[PBE+D3(BJ)] GaAl₂AsSb₂ [Imm2]: harmonic mean of the directional hole effective masses = 0.129 m_0
[LDA] SnGeSSe [Pm], sheet, N = 4 layers: harmonic mean of the directional hole effective masses = 0.443 m_0
[rev-vdW-DF2] YGaAlN₃ [P2₁]: harmonic mean of the directional hole effective masses = 1.371 m_0
[PBEsol] KLiTaNbO₆ [R3] (remark: doubtful): harmonic mean of the directional hole effective masses = 1.870 m_0
[PBE+D3(BJ)] YTaBr5Cl3 [P1] (remark: doubtful): harmonic mean of the directional hole effective masses = 1.732 m_0
[r2SCAN+D3(BJ)] HfZrS₂Se₂ [Cm], sheet, N = 2 layers: harmonic mean of the directional hole effective masses = 0.232 m_0
[r2SCAN+D3(BJ)-ATM] SbI3Cl5F3 [P1] (remark: doubtful): harmonic mean of the directional hole effective masses = 5.640 m_0
[PBE] NaLiCu₂Hf₄Se₁₀ [Amm2] (remark: doubtful): harmonic mean of the directional hole effective masses = 0.381 m_0